| Formula | Symmetry | Method | Remark | ΔE_mix vs. P42/mnm GaAs and P42/mnm GaSb [meV atom⁻¹] |
|---|---|---|---|---|
| orthorhombic ordered GaSb₀.₂₅As₀.₇₅ | No. 38 | TPSSh | doubtful: it includes the strain energy of another functional's geometry | 24.82 |